Simulation summary

According to r2SCAN+rVV10 with PBEsol's Born charges and ε∞, a (100) superlattice of rutile TiO2 and GeO2 (1 and 3 cation planes in turn, stress-free, space group P2/m, the ideal rutile cell's axes, single domain at 0 K and fixed strain) (remark: this method missed its lab check; undoped rutile TiO2 comes out much too soft) has an average static dielectric constant of 30.3, a static dielectric constant along the stacking direction of 18.6, an εs along a of 18.6, a b-axis static dielectric constant of 20.3 and a static relative permittivity along the c axis of 52.1.
According to DFT-LDA, P42/nmc tetragonal ZrO₂, Ba on 6.25% of cation sites, compensating O vacancies on 3.12% of O sites (stress-free, Zr₃₀Ba₂O₆₂ SQS supercell, one configuration) (remark: the same calculation in r2SCAN+rVV10 missed its lab check; the tetragonal cell is distorted, and is tetragonal only on average) has a mean static k value at fixed strain of 38.5, a lowest principal static dielectric constant at constant strain of 28.8, an intermediate principal value of the clamped static dielectric tensor of 40.5 and a maximum principal value of the clamped static dielectric tensor (constant strain) of 46.1.
According to GGA-PBEsol, P21/c monoclinic HfO₂ with cation-site La (3.12%) and anion-site F (1.56%) (stress-free, Hf₃₁LaO₆₃F SQS supercell, one configuration) has a mean static k value at fixed strain of 18.5, a lowest principal static dielectric constant at constant strain of 15.2, an intermediate principal value of the clamped static dielectric tensor of 19.2 and a maximum principal value of the clamped static dielectric tensor (constant strain) of 21.0.
According to r2SCAN+rVV10 with PBEsol's Born charges and ε∞, an anatase-type TiO₂–SiO₂ superlattice with (001) stacking (3 and 1 cation planes in turn, stress-free, space group C2, the ideal anatase cell's axes a ≤ b, single domain at 0 K and fixed strain) (remark: this method missed its lab check) has an average static dielectric constant of 19.0, a static dielectric constant along the stacking direction of 14.5, an εs along a of 21.2, a b-axis static dielectric constant of 21.2 and a static relative permittivity along the c axis of 14.7.
According to GGA-PBEsol, P21/c HfO₂ with 3.12% of the cations replaced by Ba, charge-balanced by O vacancies at 1.56% site concentration (coherent with the (001) plane of the polar phase at -1% biaxial strain, in its own most stable orientation, one SQS supercell (Hf₃₁BaO₆₃)) (remark: not checked against measurements) has a mean static k value at fixed strain of 18.1, a clamped out-of-plane static dielectric constant with the long axis normal to the film and the 2-fold axis in-plane of 15.6, a direction-averaged optical permittivity of 4.98, a lowest principal static dielectric constant at constant strain of 15.1, an intermediate principal value of the clamped static dielectric tensor of 19.4 and a maximum principal value of the clamped static dielectric tensor (constant strain) of 19.7.
According to r2SCAN+rVV10, P21/c monoclinic HfO₂ with 3.12% Gd and 3.12% Sc cation-site substitution and 1.56% compensating O-site vacancies (stress-free, Hf₃₀GdScO₆₃ SQS supercell, one configuration) has a mean static k value at fixed strain of 17.1, a lowest principal static dielectric constant at constant strain of 14.3, an intermediate principal value of the clamped static dielectric tensor of 17.9 and a maximum principal value of the clamped static dielectric tensor (constant strain) of 19.2.
According to GGA-PBEsol, Ge-substituted rutile TiO₂ (6 Ge_Ti per 8-f.u. cell) (one quasi-random cell, stress-free, space group Imm2, the ideal rutile cell's axes a ≤ b, single domain at 0 K and fixed strain) (remark: the same calculation in r2SCAN+rVV10 missed its lab check; a very soft mode makes the permittivity uncertain along one axis; functionals disagree over twofold along one direction; undoped rutile TiO2 comes out much too soft) has an average static dielectric constant of 108, an εs along a of 153, a b-axis static dielectric constant of 153 and a static relative permittivity along the c axis of 18.7.
At the r2SCAN+rVV10 level, Si-doped t-ZrO₂ (P42/nmc, 18.8% Si on cation sites) (stress-free, Zr₂₆Si₆O₆₄ SQS supercell, one configuration) (remark: this method missed its lab check; the tetragonal cell is distorted, and is tetragonal only on average) shows a mean static k value at fixed strain of 25.3, a lowest principal static dielectric constant at constant strain of 19.5, an intermediate principal value of the clamped static dielectric tensor of 24.2 and a maximum principal value of the clamped static dielectric tensor (constant strain) of 32.1.
At the r²SCAN level, polar orthorhombic Hf₀.₅Zr₀.₅O₂ (space group 29) with cation-site Al at 6.25% and compensating O vacancies on 1.56% of the O sublattice ((111) film, in-plane biaxial strain -1%, a single quasi-random Hf₁₅Zr₁₅Al₂O₆₃ configuration) (remark: not checked against measurements) shows a mean static k value at fixed strain of 26.5, a low-frequency dielectric constant along the growth direction at constant strain of 27.3, a direction-averaged optical permittivity of 4.76, a long-axis (a) static dielectric constant, strain-clamped of 19.9, a κ along b (static, fixed strain) of 26.1 and a polar-axis (c) static dielectric constant, strain-clamped of 33.5.
At the r2SCAN+rVV10 with PBEsol's Born charges and ε∞ level, the Sr₂TiO₄ member of the Ruddlesden-Popper homologous series ((001) epilayer, in-plane strain 0%, space group I4/mmm, Ruddlesden-Popper prototype axes a ≤ b, monodomain, strain clamped, T = 0 K) (remark: this method missed its lab check) shows an average static dielectric constant of 53.1, a static relative permittivity along the film normal of 18.9, an εs along a of 70.2, a b-axis static dielectric constant of 70.2 and a static relative permittivity along the c axis of 18.9.
At the DFT-LDA level, O-deficient monoclinic HfO₂ (P21/c) with 3.12% of O sites vacant and uncompensated (Hf₃₂O₆₂ supercell in its lowest-energy orientation, clamped to the -2% biaxially strained (111) plane of the polar phase) (remark: not checked against measurements; the monoclinic phase is strongly distorted) shows a mean static k value at fixed strain of 21.5, a static out-of-plane κ at fixed strain, long axis ≈55° and twofold axis ≈55° from the film normal, normal within its acute angle of 19.5, a direction-averaged optical permittivity of 5.50, a lowest principal static dielectric constant at constant strain of 15.5, an intermediate principal value of the clamped static dielectric tensor of 20.3 and a maximum principal value of the clamped static dielectric tensor (constant strain) of 28.6.
At the r2SCAN+rVV10 level, monoclinic (P21/c) HfO2 with La on 3.12% of the cation sites and Nb on 3.12% of the cation sites (stress-free, one quasi-random Hf30LaNbO64 cell) shows a mean static k value at fixed strain of 18.2, a lowest principal static dielectric constant at constant strain of 14.8, an intermediate principal value of the clamped static dielectric tensor of 19.0 and a maximum principal value of the clamped static dielectric tensor (constant strain) of 20.8.
At the DFT-LDA level, a superlattice built from repeated rutile TiO₂/SnO₂ (100) bilayers (2 and 1 cation planes in turn, stress-free, space group Pnn2, the ideal rutile cell's axes, single domain at 0 K and fixed strain) (remark: the same calculation in r2SCAN+rVV10 missed its lab check; the rutile cell can't hold a distortion that may lower it; functionals disagree on how polar it is; the cell is polar, so this may be a frozen ferroelectric's response; undoped rutile TiO2 comes out much too soft) shows an average static dielectric constant of 202, a static dielectric constant along the stacking direction of 31.4, an εs along a of 31.4, a b-axis static dielectric constant of 42.2 and a static relative permittivity along the c axis of 530.
At the DFT-LDA level, P21/c ZrO₂ with 3.12% of the cations replaced by Ca, charge-balanced by O vacancies at 1.56% site concentration (coherent with the (001) plane of the polar phase at +2% biaxial strain, in its own most stable orientation, one SQS supercell (Zr₃₁CaO₆₃)) (remark: not checked against measurements) shows a mean static k value at fixed strain of 19.0, a strain-clamped static permittivity along the film normal, with both the long axis and the twofold axis in the plane of the film of 21.4, a direction-averaged optical permittivity of 5.19, a lowest principal static dielectric constant at constant strain of 16.1, an intermediate principal value of the clamped static dielectric tensor of 19.5 and a maximum principal value of the clamped static dielectric tensor (constant strain) of 21.4.
According to GGA-PBEsol, monoclinic (P21/c) HfO2 with Lu on 3.12% of the cation sites and Ta on 3.12% of the cation sites (stress-free, one quasi-random Hf30LuTaO64 cell) has a mean static k value at fixed strain of 18.4, a lowest principal static dielectric constant at constant strain of 15.1, an intermediate principal value of the clamped static dielectric tensor of 19.1 and a maximum principal value of the clamped static dielectric tensor (constant strain) of 21.2.
At the DFT-LDA level, P21/c ZrO₂ with 3.12% of the cations replaced by Pb, charge-balanced by O vacancies at 1.56% site concentration (stress-free, Zr₃₁PbO₆₃ SQS supercell, one configuration) shows a mean static k value at fixed strain of 20.1, a lowest principal static dielectric constant at constant strain of 16.5, an intermediate principal value of the clamped static dielectric tensor of 21.1 and a maximum principal value of the clamped static dielectric tensor (constant strain) of 22.6.